Compound; System; Method; Remark; Out-of-plane polar cation-anion offset in cation plane 7 [Å]; Out-of-plane polar cation-anion offset in cation plane 8 [Å]
wurtzite Al0.67Sc0.33N(0001) thin-film capacitor with its top and bottom Pt(111) electrodes shorted together; 8 cation planes thick, ordered alloy with zigzag chains of the rarer cation, fcc Pt strained to fit the film, abrupt single-domain model, with Ru in place of the metal of the electrode's first plane at its top interface, polarized toward the top interface, planes counted from the interface that the polarization points away from; r2SCAN+rVV10; not checked against measurements; 0.52; 0.53
a shorted capacitor of wurtzite Al0.86B0.14N (0001) between V-ended VN(111) electrodes; 8 cation planes thick, ordered alloy with zigzag chains of the rarer cation, rock-salt VN strained to fit the film, single domain, planes counted from the interface that the polarization points away from; r2SCAN+rVV10; "not checked against measurements; an interface reacted"; 0.56; 0.53
MFM capacitor of wurtzite-structure Al0.67Sc0.33N (0001) on Mo(110) and under Al(111), with the electrodes shorted; 8 cation planes thick, ordered alloy with zigzag chains of the rarer cation, bcc Mo and fcc Al strained to fit the film, abrupt single-domain model, polarized away from the top interface, planes counted from the interface that the polarization points away from; r2SCAN+rVV10; "not checked against measurements; an electrode reconstructed"; 0.52; 0.55
wurtzite Al0.67Sc0.33N(0001) thin-film capacitor with its top and bottom Ir(111) electrodes shorted together; 8 cation planes thick, ordered alloy with zigzag chains of the rarer cation, fcc Ir strained to fit the film, abrupt single-domain model, polarized from bottom to top, with one N moved from the film's outermost layer into the electrode at the bottom interface, one per 55 Å², neutral cell, planes counted from the interface that the polarization points away from; r2SCAN+rVV10; not checked against measurements; 0.53; 0.54